DFT results

- Ba5Bi3O(100) slab in I4/mcm, No. 140: r2SCAN (remark: on (100), C next to Ba, H to Bi) EFS(CH4 dissociation, adjacent fragments, r²SCAN) 0.91 eV
- Ti3Ga3Al2(112) slab in Pmmm, No. 47: r2SCAN (remark: on (112), C next to Ti, H to Al and Ti) EFS(CH4 dissociation, adjacent fragments, r²SCAN) -0.27 eV